DFT results

[r2SCAN+rVV10 with HSE06 band edges] Ir(001) bonded to MgCO3(10−14) (calcite structure): n-SBH = 3.22 eV